Relaxed structures from a DFT study of interstitial O near the interface of amorphous HfO2 on amorphous In2O3

They can include metastable forms and reference structures, such as a clean host or a free molecule. Learned potentials proposed many of the starting structures, and made any amorphous part.

A periodic cell (Hf80In104O317), relaxed in HSE06:
501
Lattice="11 11 0 -11 11 0 0 0 26.2338" pbc="T T T"
O -0.13 9.504 0.035
O -0.121 20.498 0.018
Hf -3.304 8.135 0.231
Hf 7.73 8.131 0.243
Hf -5.437 5.499 0.313
O -1.495 7.184 0.316
O -5.225 9.471 0.303
O 5.808 9.482 0.287
Hf -5.434 16.523 0.341
O -1.473 18.18 0.31
O -0.029 4.558 0.384
O -0.012 15.532 0.399
O 3.868 6.465 0.55
O 3.864 17.452 0.486
In 1.784 5.675 0.556
In -1.186 11.234 0.637
O 1.043 11.839 0.584
O -9.97 11.857 0.578
In 1.789 16.663 0.564
In 9.821 11.231 0.656
O -3.282 11.859 0.748
O 7.718 11.878 0.751
O 2.692 3.678 1
O 2.697 14.667 0.989
O -8.254 9.715 1.102
O 2.748 9.681 1.144
In 0.729 2.907 1.415
In -6.791 8.291 1.362
In 4.29 8.319 1.382
In -5.296 11.357 1.405
In 5.715 11.366 1.401
In 0.746 13.894 1.428
O -4.523 7.138 1.597
O 6.497 7.157 1.625
O -7.238 12.298 1.618
O 3.764 12.284 1.601
O -2.368 9.36 1.679
O 8.653 9.362 1.686
O -1.118 1.976 1.93
In -0.289 8.331 1.905
O -1.112 12.957 1.921
In -0.253 19.309 1.898
In -3.066 13.87 2.045
In 7.91 13.855 2.022
O 1.442 7.168 2.083
O -5.415 15.628 2.112
O 5.533 15.631 2.101
O 1.544 18.225 2.052
In -8.909 11.163 2.453
In 2.1 11.162 2.468
O -4.895 13.034 2.628
O 6.084 13.044 2.638
In -6.792 14.098 2.683
In 4.173 14.085 2.69
O 0.92 4.674 2.874
O 0.994 15.746 2.898
O -2.716 15.734 2.985
O -2.813 4.691 3.137
O 0.211 10.146 3.083
O 0.238 21.117 3.057
O 5.643 10.221 3.235
O 1.307 1.936 3.302
In -3.522 9.281 3.343
O -5.38 10.236 3.264
O 1.338 12.955 3.3
In -4.642 6.033 3.427
O -6.741 7.529 3.362
O 4.213 7.599 3.362
In 7.492 9.249 3.356
In -4.426 16.933 3.431
In -0.872 5.362 3.581
In -0.847 16.324 3.629
O -1.011 7.443 3.71
O -0.932 18.424 3.732
In 2.383 6.469 3.753
In 2.342 17.44 3.78
In -0.746 1.504 3.982
In -0.738 12.46 3.951
O 3.475 4.548 4.122
O -2.769 13.048 4.111
O 8.223 13.019 4.076
O 3.464 15.536 4.16
O -3.863 7.639 4.435
O 7.212 7.592 4.446
O -8.322 10.573 4.506
O 2.655 10.586 4.52
In 1.59 3.601 4.605
In -4.679 12 4.573
In 6.313 11.977 4.579
O 4.32 13.048 4.636
O -6.663 13.062 4.641
In 1.556 14.614 4.664
In -6.78 9.07 4.835
In 4.22 9.095 4.841
O -0.578 14.43 4.778
O -0.598 3.471 4.882
O 7.897 10.481 4.949
O -3.116 10.491 4.955
In 0.796 20.592 5.028
In 0.777 9.601 5.053
O 2.23 8.062 5.245
In -2.892 3.749 5.266
O 2.242 19.037 5.253
O -4.689 5.102 5.371
O -4.594 16.039 5.397
O 1.281 5.598 5.488
In -2.103 7.543 5.585
In -2.707 14.594 5.555
O 1.248 16.59 5.568
In -2.03 18.517 5.621
O -0.298 0.461 5.687
O -1.811 5.528 5.657
O -0.312 11.47 5.703
O -1.773 16.491 5.686
In -6.219 14.764 5.803
In 4.746 14.752 5.808
O 5.095 10.735 6.111
In -7.808 11.908 6.123
In 3.209 11.894 6.129
O -5.922 10.742 6.158
O -4.333 13.42 6.219
O 6.663 13.484 6.182
O 1.799 2.547 6.378
O -0.698 8.887 6.437
O 1.817 13.544 6.425
O -0.629 19.881 6.437
O -6.39 7.969 6.628
O 4.636 7.973 6.617
In 9.006 10.531 6.666
In -2.029 10.557 6.68
In -0.225 4.792 6.809
In 2.62 6.729 6.897
In -0.253 15.95 7.044
In 2.576 17.731 6.974
In 6.017 6.377 7.14
O 4.156 5.265 7.167
In -5.046 6.369 7.172
O -3.439 7.858 7.155
O 7.608 7.898 7.165
O 4.138 16.238 7.211
O 4.211 13.368 7.444
O -1.372 14.104 7.418
In 0.347 1.558 7.547
In 0.325 12.602 7.542
O -6.813 13.405 7.45
O -9.09 10.914 7.598
O 1.864 10.902 7.589
O -1.164 3.111 7.669
In -5.329 9.395 7.862
In 5.758 9.357 7.872
In -5.022 12.401 7.859
In 6.034 12.43 7.859
O 7.415 10.812 8.035
O 1.52 4.996 8.063
O -3.616 10.775 8.079
O 1.566 16.013 8.134
O 1.492 7.693 8.325
O -1.217 5.982 8.426
O -0.897 11.123 8.402
O 10.154 11.05 8.389
O -0.908 17.434 8.356
In 2.956 14.603 8.545
O -3.691 16.165 8.544
In 2.945 3.634 8.574
O -3.842 5.17 8.62
In 0.402 9.405 8.561
O 1.679 18.676 8.56
In 0.379 20.249 8.605
O 4.71 10.935 8.916
O -6.302 11.008 8.989
In -2.842 7.211 9.063
O 5.949 7.638 9.08
O -5.076 7.742 9.105
In -2.72 18.177 9.072
O 1.518 2.148 9.344
In -2.27 14.454 9.349
In -2.01 3.956 9.387
O 1.551 13.123 9.365
In 0.59 6.174 9.468
O -1.428 8.831 9.64
In -8.324 11.337 9.597
In 2.709 11.313 9.575
O -4.402 13.42 9.567
O 6.497 13.293 9.669
In 0.711 17.031 9.745
O -1.431 19.856 9.693
O -0.476 15.254 9.915
In -2.42 10.788 10.042
In 8.663 10.819 9.988
O 4.102 4.341 10.074
In -4.906 15.533 10.13
O 4.019 15.162 10.183
In 6.03 15.328 10.18
O -9.596 9.949 10.417
O 1.462 9.88 10.368
O -0.296 4.509 10.458
O -1.616 1.847 10.599
O -1.725 12.746 10.606
O 6.725 9.932 10.72
O -4.4 10.086 10.846
In 5.638 11.696 10.809
In -5.46 11.943 10.841
In 0.386 2.628 11.115
In 0.463 13.907 11.134
O -3.101 4.243 11.248
O -3.101 7.323 11.153
In -5.362 7.965 11.163
In 5.719 7.974 11.155
O -3.057 18.262 11.169
O 0.546 7.079 11.287
O 3.597 7.382 11.28
O 3.684 11.94 11.321
O -7.426 12.225 11.303
O -3.126 15.251 11.255
O 3.566 18.405 11.276
O 0.448 18.168 11.443
O 1.653 15.808 11.526
O -5.257 5.833 11.674
O 5.79 5.887 11.727
In -1.272 8.218 11.715
O 1.985 4.165 11.819
In -1.322 19.252 11.812
In 2.009 8.54 11.881
In 1.987 19.583 11.872
In 3.735 5.375 11.957
In 3.656 16.387 11.952
O 9.025 10.262 12.058
O -2.072 10.171 12.156
In 8.309 13.532 12.395
In -2.659 13.581 12.398
In 0.265 5.297 12.544
O 6.764 12.122 12.461
O -4.298 12.29 12.471
In -3.348 5.838 12.679
In -3.295 16.815 12.747
O 0.939 1.417 12.798
O 1.18 12.782 12.771
O -0.757 14.672 12.829
O -0.727 3.532 12.922
In 3.229 13.064 12.979
In -8.026 13.403 13
In 0.233 16.519 13.011
In -4.001 10.332 13.09
O -6.431 14.691 13.14
O 4.42 14.686 13.11
O -1.439 6.637 13.218
O -5.182 8.651 13.168
O 5.808 8.711 13.164
O 0.181 8.95 13.167
In 7.21 10.243 13.265
O 0.191 20.03 13.308
In 10.43 10.932 13.422
O -1.495 17.77 13.404
O -7.887 9.099 13.531
O 3.079 9.041 13.584
In -0.871 10.653 13.796
O 9.215 12.497 14.03
O -1.69 12.561 13.984
O 1.059 6.41 14.133
O 7.173 14.438 14.111
O -3.716 14.557 14.131
O 4.018 6.048 14.165
O 4.006 17.087 14.166
O 1.461 15.13 14.307
O 1.684 3.733 14.358
O -4.221 5.992 14.532
O -7.321 12.072 14.545
Hf 0.194 13.619 14.542
Hf 0.119 2.601 14.639
O 3.678 11.932 14.63
O -4.263 17.037 14.579
Hf -6.497 8.105 14.73
Hf 4.521 8.073 14.715
O 8.771 9.331 14.694
O 0.828 17.572 14.748
In -8.727 10.512 14.759
Hf -5.552 15.339 14.803
Hf 5.413 15.328 14.787
Hf -0.432 7.634 14.855
O -1.974 9.182 14.912
In 2.218 10.367 14.878
O -4.033 11.296 15.088
O 0.518 11.487 15.095
O 0.501 0.546 15.22
O 6.883 11.33 15.172
Hf -0.513 19.067 15.151
Hf 2.412 5.464 15.398
Hf 2.434 16.529 15.521
O -1.369 3.571 15.606
Hf 7.941 13.221 15.606
Hf -3.029 13.253 15.56
O -1.28 14.617 15.631
O 1.033 8.686 15.728
O 1.222 19.949 15.733
O -4.839 8.371 15.838
O 6.164 8.407 15.835
O 3.602 14.872 15.9
O 3.611 3.928 16.032
O -7.122 9.798 16.03
O -1.733 6.478 16.103
O 3.849 9.707 16.088
Hf -6.049 11.635 16.126
Hf 4.954 11.6 16.204
O -5.077 13.605 16.194
O 3.248 7.168 16.275
O 5.918 13.61 16.253
O -1.753 17.537 16.271
O 3.341 18.233 16.321
Hf -3.785 6.838 16.394
O 0.573 5.342 16.542
Hf 8.097 10.083 16.512
O 0.981 13.402 16.526
Hf -3.83 17.843 16.454
Hf -2.809 10.133 16.576
O 9.13 11.833 16.62
O -1.842 11.932 16.55
O 0.859 2.472 16.711
O -5.239 5.366 16.66
O -5.271 16.372 16.724
O -0.939 20.38 16.941
Hf -1.474 4.74 17.227
Hf -1.579 15.731 17.247
O -0.806 9.838 17.289
Hf 0.075 0.744 17.424
O 1.683 5.138 17.435
Hf 2.229 8.508 17.378
O -4.74 10.708 17.424
Hf 0.105 11.733 17.434
O -2.97 14.263 17.428
O 1.764 16.061 17.369
Hf 2.282 19.572 17.372
O -2.918 3.255 17.461
O 6.264 10.696 17.505
O -7.365 12.164 17.563
Hf 2.599 14.113 17.604
Hf 2.633 3.015 17.653
O -2.986 8.381 17.703
O 1.697 10.466 17.735
O 3.742 12.204 17.657
O 7.836 8.374 17.766
O -9.498 10.408 17.98
Hf -4.743 15.003 18.011
Hf 6.3 15.012 17.976
O 0.697 18.494 18.107
O -3.286 5.656 18.204
O 0.64 7.538 18.268
O -3.331 16.617 18.264
O 4.429 14.514 18.522
O -6.554 14.367 18.594
O 8.508 10.364 18.847
O -0.374 15.438 18.758
O -0.382 4.484 18.861
Hf -1.061 8.668 18.887
O -2.648 10.444 18.898
O 1.502 12.644 18.94
Hf -1.038 19.613 18.851
O 1.537 1.664 19.014
O -0.893 1.554 19.068
Hf 6.6 9.65 19.137
Hf -4.501 9.731 19.133
O -0.916 12.539 19.065
O 3.149 9.025 19.187
O -7.738 9.052 19.179
Hf 2.96 11.142 19.335
Hf 1.227 16.811 19.33
O 5.831 7.829 19.387
O -5.109 7.854 19.369
Hf -8.087 11.149 19.419
Hf 1.156 5.882 19.518
O 2.151 3.922 19.597
O 3.107 6.298 19.611
O 2.143 14.87 19.609
O 3.157 17.261 19.577
O 4.974 10.661 19.936
O -6.03 10.829 19.896
O -1.968 18.22 19.93
O -1.92 7.187 19.964
Hf 0.256 2.936 20.134
Hf 0.254 13.917 20.114
O -4.872 15.483 20.092
O 6.197 15.457 20.061
Hf -3.806 6.396 20.186
Hf -3.859 17.4 20.226
O -0.527 9.93 20.333
O -0.484 20.902 20.285
Hf 8.96 11.589 20.45
Hf -6.954 7.651 20.504
Hf 4.015 7.701 20.524
Hf -2.077 11.619 20.465
Hf -6.912 14.674 20.543
Hf 4.116 14.665 20.485
O 7.225 12.782 20.622
O 0.476 18.431 20.599
O 3.719 12.695 20.741
O -3.797 12.823 20.651
O 0.499 7.446 20.768
O -7.355 12.718 20.852
O -3.883 10.245 21.114
O 7.202 10.231 21.075
O 0.299 4.918 21.241
O -9.049 10.72 21.234
O 1.962 10.745 21.202
O 0.297 15.906 21.152
O -2.572 5.147 21.345
O -2.567 16.134 21.303
O -1.393 2.468 21.358
O -1.391 13.478 21.359
O -5.491 6.638 21.479
O 5.466 6.664 21.519
Hf 5.633 11.767 21.522
Hf -5.371 11.793 21.578
Hf 0.854 20.067 21.742
Hf 0.849 9.14 21.8
Hf 7.447 14.491 21.841
Hf -1.089 17.523 21.835
Hf -1.119 6.556 21.909
Hf -3.56 14.51 21.87
O 1.097 2.468 22.013
O 3.185 4.715 22.004
O -3.19 7.606 22.036
O 1.12 13.469 21.971
O 3.213 15.694 21.956
O -3.2 18.573 22.037
O 2.792 19.054 22.028
O 2.787 8.084 22.078
O 5.385 13.855 22.131
O -5.631 13.872 22.177
O -1.716 11.13 22.413
O 9.331 11.105 22.398
O -0.992 8.537 22.71
O 4.275 10.956 22.75
O -0.984 19.5 22.65
O -6.738 10.923 22.751
Hf -8.51 12.075 22.824
Hf 2.485 12.069 22.802
Hf 8.047 9.546 22.899
Hf -2.973 9.557 22.916
Hf 1.338 15.441 22.976
Hf 1.321 4.436 23.055
O 0.702 17.467 23.136
O -4.544 4.777 23.212
O -4.549 15.802 23.217
Hf -0.759 1.764 23.294
O 0.652 6.45 23.261
Hf -0.76 12.775 23.287
Hf -4.536 6.801 23.365
Hf 6.441 6.826 23.386
O 6.799 11.311 23.548
O -2.782 13.782 23.536
O 8.219 13.767 23.526
O 6.144 8.85 23.637
O -4.23 11.325 23.562
Hf -6.568 15.402 23.64
Hf 4.437 15.387 23.602
O -4.853 8.832 23.671
O -10.166 11.58 23.831
O 0.821 11.57 23.772
O -8.007 13.828 23.842
O 3.014 13.807 23.809
O 1.149 20.016 23.835
O 1.157 9.027 23.868
O -1.703 17.241 23.931
O 4.545 17.434 23.935
O -0.244 3.626 24.016
O -1.771 6.27 23.953
O 4.537 6.439 23.99
Hf 2.605 7.313 24.037
O -0.212 14.637 23.981
Hf 2.609 18.296 24.006
O 2.498 5.225 24.536
O 2.503 16.21 24.472
Hf -5.984 10.301 24.565
Hf 5.022 10.312 24.551
Hf -0.537 7.871 24.736
Hf -0.532 18.855 24.7
O -2.435 9.016 24.834
O 8.573 8.982 24.808
O -7.51 8.923 24.927
O 3.518 8.922 24.948
O 3.131 11.438 24.881
O -7.851 11.454 24.879
O -1.622 12.131 25.039
O 9.37 12.106 25.04
Hf 7.442 12.74 25.099
Hf -3.559 12.754 25.121
In -1.603 4.691 25.302
In -1.572 15.671 25.299
O -4.124 6.564 25.4
O -4.116 17.574 25.412
Hf -9.244 10.136 25.532
O -6.02 14.899 25.532
O 4.972 14.885 25.504
O 1.271 7.367 25.642
Hf 1.781 10.104 25.586
O -5.519 12.133 25.614
O 5.484 12.129 25.596
O 1.245 18.294 25.591
In -7.447 13.257 25.895
In 3.551 13.25 25.875
O -3.154 3.585 26.199
O -3.13 14.572 26.195

A periodic cell (Hf80In104O317, charge -1, net moment 1 μB), relaxed in HSE06:
501
Lattice="11 11 0 -11 11 0 0 0 26.2338" pbc="T T T"
O -0.116 20.523 0.028
O -0.102 9.516 0.087
Hf 7.723 8.189 0.239
Hf -5.431 5.533 0.338
Hf 5.497 5.59 0.316
O -1.489 7.19 0.32
Hf -3.287 8.16 0.256
O -5.195 9.495 0.298
O 5.855 9.515 0.255
O -1.474 18.199 0.296
O -0.008 4.564 0.41
O 0.006 15.554 0.396
O 3.868 17.482 0.522
O 3.828 6.558 0.602
In -1.146 11.266 0.621
In 9.834 11.256 0.616
O 1.085 11.847 0.6
O -9.933 11.867 0.571
In 1.79 16.695 0.577
In 1.765 5.719 0.677
O -3.24 11.861 0.738
O 7.741 11.897 0.731
O 2.725 3.698 1.01
O 2.716 14.695 0.995
O -8.244 9.708 1.119
O 2.819 9.693 1.189
In 0.769 2.913 1.413
In -6.73 8.328 1.379
In -5.249 11.383 1.401
In 5.739 11.388 1.377
In 4.387 8.366 1.521
In 0.771 13.924 1.453
O -4.502 7.161 1.638
O -7.207 12.3 1.614
O 3.79 12.31 1.597
O 6.468 7.267 1.682
O -2.349 9.344 1.725
O 8.673 9.361 1.699
O -1.082 1.971 1.898
O -1.071 12.971 1.916
In -0.278 19.33 1.922
In -0.303 8.366 1.975
In -3.024 13.88 2.032
In 7.952 13.86 2.026
O 5.577 15.637 2.11
O -5.439 15.694 2.089
O 1.483 18.212 2.085
O 1.446 7.248 2.168
In -8.871 11.168 2.461
In 2.142 11.171 2.5
O 6.115 13.043 2.637
O -4.871 13.084 2.605
In -6.781 14.12 2.675
In 4.191 14.117 2.684
O 1.006 4.728 2.869
O 0.994 15.723 2.905
O -2.701 4.711 3
O -2.715 15.731 3.02
O 0.228 10.182 3.148
O 0.252 21.138 3.079
O -5.318 10.247 3.241
O 5.63 10.164 3.155
O 1.356 1.948 3.29
In 7.472 9.183 3.342
O 1.367 12.951 3.319
In -4.41 5.929 3.426
O -6.8 7.614 3.353
In -3.502 9.22 3.394
In -4.439 16.935 3.443
O 4.234 7.581 3.474
In -0.82 5.331 3.615
In -0.829 16.322 3.652
In 2.384 6.489 3.829
O -0.994 7.424 3.764
In 2.367 17.458 3.786
O -0.962 18.42 3.754
In -0.704 1.454 3.924
In -0.704 12.412 3.944
O -2.734 13.004 4.076
O 8.269 13.012 4.073
O 3.49 4.545 4.157
O 3.469 15.576 4.157
O -3.814 7.575 4.492
O 7.207 7.569 4.508
O -8.303 10.551 4.492
O 2.691 10.557 4.524
In -4.645 11.984 4.533
In 6.324 11.969 4.527
In 1.598 3.611 4.634
O -6.647 13.049 4.608
O 4.284 13.09 4.597
In 1.584 14.607 4.675
O -0.541 3.429 4.787
O -0.563 14.403 4.777
In -6.761 9.067 4.854
O 7.909 10.462 4.884
In 4.261 9.088 4.952
O -3.078 10.462 4.972
In 0.824 20.568 5.043
In 0.836 9.612 5.126
O 2.25 19.018 5.305
O -4.594 5.028 5.374
O 2.271 8.051 5.369
O -4.59 16.03 5.399
In -2.724 3.57 5.484
O 1.247 5.589 5.524
In -2.676 14.555 5.525
O 1.248 16.567 5.58
O -0.282 0.43 5.655
O -1.794 5.452 5.653
In -2.024 7.481 5.663
O -0.298 11.449 5.722
O -1.758 16.451 5.716
In -2.032 18.473 5.664
In -6.202 14.745 5.786
In 4.788 14.754 5.785
O 5.122 10.837 6.038
O -5.875 10.747 6.116
In -7.778 11.886 6.083
In 3.208 11.907 6.104
O 6.654 13.424 6.149
O -4.315 13.412 6.17
O 1.814 2.509 6.389
O -0.628 19.848 6.443
O -0.622 8.851 6.489
O 1.796 13.541 6.461
O -6.326 7.963 6.609
In 9.017 10.514 6.597
O 4.745 8.04 6.706
In -1.985 10.501 6.693
In -0.27 4.83 6.953
In 2.578 6.671 6.988
In -0.224 15.852 7.046
In 2.598 17.677 6.99
In -4.986 6.336 7.105
In 6.007 6.345 7.125
O 4.159 5.241 7.171
O -3.391 7.825 7.195
O 4.182 16.235 7.191
O 7.631 7.813 7.267
O -1.392 3.002 7.38
O -6.78 13.36 7.409
O 4.223 13.366 7.409
O -1.355 14.016 7.415
In 0.344 1.496 7.488
O -9.089 10.842 7.512
O 1.898 10.853 7.547
In 0.342 12.492 7.567
In 5.977 12.286 7.727
In -5.004 12.314 7.758
In -5.225 9.305 7.86
O 7.449 10.768 7.943
O -3.587 10.736 8.049
O 1.537 4.906 8.057
In 5.883 9.247 8.108
O 1.591 15.957 8.147
O -0.952 6.365 8.247
O -0.843 17.384 8.335
O -0.85 10.993 8.438
O 10.171 10.984 8.36
In 2.935 3.526 8.528
In 2.913 14.484 8.526
O -3.667 16.054 8.54
O -3.757 5.071 8.565
O 1.664 7.575 8.576
O 1.713 18.617 8.589
In 0.347 20.136 8.578
In 0.333 9.141 8.651
O -6.301 10.907 8.889
O 4.684 10.893 8.854
In -2.746 7.04 9.08
O 5.831 7.394 9.115
O -5.066 7.593 9.065
In -2.665 17.992 9.089
O 1.517 2.041 9.309
In -2.348 3.354 9.282
In -2.287 14.351 9.329
O 1.53 13.025 9.392
In -8.341 11.196 9.5
O -4.389 13.323 9.49
O 6.622 13.265 9.491
In 0.642 5.925 9.631
In 2.661 11.166 9.56
O -1.507 8.779 9.725
O -1.421 19.749 9.709
In 0.729 16.954 9.764
O -0.587 4.203 9.886
In 8.669 10.684 9.941
O -0.508 15.196 9.907
In -2.389 10.713 10.049
O 4.071 4.121 10.103
In 5.997 15.345 10.106
In -4.944 15.428 10.084
O 4.01 15.043 10.151
O 6.696 9.807 10.327
O 1.431 9.762 10.418
O -9.62 9.864 10.403
O -1.722 12.677 10.628
O 9.312 12.665 10.58
O -4.352 9.977 10.733
In 5.676 11.608 10.696
In -5.403 11.79 10.696
In 0.336 2.735 10.998
In 5.754 7.831 11.123
In -5.323 7.875 11.088
In 0.409 13.831 11.138
O -3.08 18.148 11.146
O -3.228 4.108 11.249
O -3.128 7.135 11.18
O -7.377 11.942 11.219
O 3.727 11.865 11.235
O -3.173 15.136 11.236
O 1.671 4.619 11.321
O 0.32 7.045 11.306
O 3.572 18.347 11.349
O 1.612 15.733 11.507
O 0.429 18.1 11.469
O -5.318 5.763 11.648
O 5.714 5.747 11.692
In -1.426 8.16 11.814
In -1.358 19.183 11.832
In 3.628 5.221 11.937
O 3.622 7.365 11.851
In 3.612 16.268 11.909
In 1.973 19.523 11.883
In 1.814 8.431 12.035
O 8.945 10.179 12.075
O -2.148 10.154 12.223
O 6.738 12.01 12.386
O -4.393 12.223 12.415
In -2.716 13.483 12.406
In 8.258 13.46 12.372
O 1.011 1.515 12.692
O -0.764 3.532 12.731
In 0.264 5.354 12.746
In -3.332 16.67 12.723
In -3.451 5.659 12.765
O 1.184 12.758 12.794
O -0.811 14.62 12.825
In -7.875 12.961 12.925
In 3.25 12.954 12.893
O -5.18 8.637 13.041
O 5.802 8.764 12.963
In 0.181 16.475 13.018
In -4.049 10.326 13.148
O -6.619 14.522 13.061
O 4.433 14.571 13.076
O 0.046 8.902 13.226
In 10.457 10.936 13.334
O 0.158 20.02 13.301
O -1.538 6.513 13.351
In 7.191 10.223 13.393
O -1.569 17.71 13.383
O -7.894 8.961 13.598
O 2.978 9.225 13.605
In -0.919 10.598 13.88
O 1.216 6.74 13.989
O -1.731 12.527 14.018
O 9.237 12.498 13.977
O 3.911 5.816 14.141
O -3.817 14.461 14.112
O 7.192 14.578 14.105
O 3.796 16.876 14.066
O 1.455 4.032 14.157
Hf 4.337 7.83 14.212
O 1.371 15.13 14.316
Hf -6.419 7.766 14.442
Hf 0.131 2.629 14.526
O -4.659 6.158 14.453
O -7.257 11.86 14.541
O -4.405 16.963 14.452
O 3.757 11.979 14.627
Hf 0.137 13.609 14.558
O 8.668 9.299 14.748
In -8.742 10.364 14.83
Hf -5.728 15.254 14.774
Hf 5.273 15.268 14.805
O 0.696 17.533 14.799
In 2.248 10.516 14.948
Hf -0.523 7.476 14.956
O -2.058 9.151 14.96
O 0.555 0.579 15.119
O -4.035 11.285 15.117
O 0.485 11.513 15.14
O 6.908 11.373 15.195
Hf -0.636 19.024 15.202
O -1.358 3.593 15.487
Hf 2.208 5.526 15.502
O 5.715 8.245 15.538
Hf 2.318 16.526 15.539
Hf -3.079 13.254 15.592
Hf 7.949 13.288 15.598
O -1.336 14.629 15.641
O -5.128 8.427 15.769
O 1.097 19.929 15.795
O 3.474 3.839 15.876
O 0.832 8.869 15.886
O 3.515 14.847 15.906
O 0.144 5.825 16.028
O -2.162 6.548 16.043
O 3.063 7.371 15.976
O -5.138 13.6 16.223
O 5.912 13.65 16.231
O -1.934 17.546 16.192
O 3.294 18.253 16.166
Hf -6.104 11.61 16.265
Hf 4.928 11.661 16.289
Hf -4.062 17.905 16.293
O -7.356 9.959 16.404
O 3.661 9.978 16.41
Hf -4.061 6.934 16.486
O 0.89 2.587 16.569
Hf -2.822 10.139 16.581
Hf 8.136 10.159 16.58
O -1.841 11.926 16.599
O 9.204 11.904 16.612
O 0.952 13.416 16.564
O -5.386 16.359 16.642
O 5.649 16.332 16.666
Hf -1.409 4.899 17.015
O -1.1 20.132 16.989
Hf -1.67 15.805 17.232
O -0.766 9.711 17.251
Hf 2.347 19.616 17.334
Hf 0.13 0.921 17.427
O -2.901 3.398 17.356
Hf 2.364 8.626 17.392
O -3.015 14.301 17.436
O 1.758 16.087 17.412
O 2.08 5.191 17.543
O 7.34 8.5 17.523
O -4.683 10.832 17.497
Hf 0.089 11.792 17.485
O 6.329 10.919 17.56
Hf 2.6 3.201 17.656
O -3.318 8.476 17.665
O -7.365 12.261 17.664
O 3.697 12.303 17.723
Hf 2.583 14.139 17.661
O 1.549 10.445 17.998
Hf -4.783 15.067 17.991
Hf 6.316 15.069 18.01
O -9.703 10.392 18.076
O 0.749 18.487 18.126
O -3.436 16.7 18.211
O -3.454 5.764 18.27
O 0.779 7.568 18.256
O 4.423 14.596 18.543
O -6.593 14.507 18.579
O -0.334 4.56 18.708
O -0.425 15.518 18.74
O 8.554 10.283 18.847
O 1.475 1.757 18.932
O -2.484 10.364 18.912
O -0.937 1.622 19.049
O 1.475 12.709 18.984
Hf -0.792 19.687 18.974
Hf -0.796 8.702 19.081
Hf -4.419 9.725 19.133
Hf 6.58 9.702 19.117
O -0.949 12.613 19.065
O 3.23 9.007 19.225
O -7.84 9.091 19.217
Hf 1.229 16.858 19.331
Hf 1.279 5.872 19.37
O -5.18 7.91 19.401
Hf -8.111 11.206 19.382
Hf 2.951 11.181 19.398
O 5.836 7.902 19.523
O 2.13 14.924 19.641
O 3.157 17.311 19.613
O 2.125 3.915 19.709
O 3.223 6.235 19.783
O -1.978 18.346 19.832
O -1.962 7.346 19.931
O 4.976 10.747 19.932
O -6.048 10.792 19.884
Hf 0.205 3.039 20.111
Hf 0.222 13.999 20.114
O -4.853 15.527 20.084
O 6.183 15.491 20.117
Hf -3.838 6.46 20.213
Hf -3.846 17.451 20.201
O -0.427 10.072 20.444
Hf 8.959 11.616 20.442
O -0.461 21.046 20.412
Hf -6.981 7.731 20.525
Hf -2.079 11.652 20.476
Hf 4.114 14.722 20.508
Hf -6.92 14.771 20.538
Hf 4.052 7.712 20.631
O 7.223 12.838 20.606
O -3.796 12.857 20.628
O 0.444 18.577 20.6
O 0.46 7.602 20.687
O -7.332 12.767 20.791
O 3.697 12.754 20.781
O -3.852 10.298 21.092
O 7.213 10.285 21.058
O 0.286 16.003 21.146
O 0.282 5.013 21.181
O -9.018 10.795 21.243
O 2.031 10.758 21.24
O -1.411 2.536 21.343
O -2.552 5.215 21.308
O -2.557 16.205 21.292
O -1.405 13.539 21.353
O -5.509 6.711 21.511
Hf -5.406 11.841 21.5
Hf 5.647 11.821 21.532
O 5.508 6.643 21.592
Hf -3.544 3.55 21.823
Hf -3.552 14.553 21.849
Hf -1.106 17.622 21.843
Hf 0.882 20.178 21.818
Hf -1.1 6.626 21.883
Hf 0.902 9.19 21.898
O 1.086 2.541 21.997
O 3.2 4.758 22.047
O 1.108 13.543 21.975
O 3.211 15.745 21.981
O -3.162 18.628 22.019
O -3.175 7.649 22.061
O -5.628 13.927 22.142
O 2.773 19.109 22.071
O 2.797 8.114 22.158
O 5.392 13.892 22.153
O -1.745 11.199 22.424
O 9.287 11.195 22.409
O -0.973 8.598 22.737
O -0.98 19.584 22.689
O -6.714 11.005 22.754
O 4.29 11 22.758
Hf -8.507 12.145 22.817
Hf 2.503 12.128 22.808
Hf -2.97 9.611 22.941
Hf 8.046 9.605 22.9
Hf 1.32 4.518 23.02
Hf 1.32 15.508 22.975
O -4.538 4.83 23.2
O 0.686 6.528 23.21
O 0.657 17.528 23.158
Hf -0.753 1.839 23.272
Hf -0.751 12.83 23.272
O -4.504 15.804 23.256
Hf 6.531 6.823 23.413
Hf -4.538 6.85 23.383
O -2.787 2.81 23.51
O 6.803 11.336 23.544
O -2.788 13.787 23.51
O 6.159 8.858 23.627
O -4.199 11.332 23.6
Hf -6.544 15.428 23.646
Hf 4.443 15.428 23.618
O -4.856 8.874 23.662
O 0.814 11.583 23.69
O -10.17 11.62 23.779
O 3.024 13.849 23.833
O -1.728 6.307 23.947
O -7.964 13.85 23.852
O -1.767 17.306 23.92
O 1.161 20.061 23.881
O -0.237 3.698 24.001
O -6.452 6.469 23.973
O 1.176 9.046 23.956
O -0.233 14.705 23.972
Hf 2.62 18.342 24.037
O 4.612 6.446 24.097
Hf 2.636 7.319 24.113
O 2.507 5.249 24.523
Hf 5.037 10.328 24.547
O 2.489 16.257 24.477
Hf -5.965 10.356 24.557
Hf -0.531 18.903 24.72
Hf -0.528 7.903 24.759
O 8.571 9.041 24.822
O -7.482 8.955 24.94
O -2.425 9.051 24.858
O -7.848 11.478 24.881
O 3.122 11.461 24.883
O 3.545 8.95 24.974
O -1.577 12.178 25.035
O 9.392 12.171 25.027
Hf -3.526 12.774 25.111
Hf 7.457 12.789 25.089
In -1.578 4.743 25.329
In -1.569 15.743 25.318
O -4.12 6.599 25.418
O 4.983 14.927 25.516
O -4.091 17.594 25.468
Hf -9.212 10.159 25.573
O -5.496 12.173 25.618
O 5.494 12.164 25.582
O -6.016 14.934 25.551
O 1.253 18.334 25.609
O 1.261 7.337 25.673
Hf 1.833 10.111 25.656
In -7.423 13.278 25.899
In 3.566 13.272 25.88
O -3.131 3.606 26.188
O -3.082 14.577 26.191
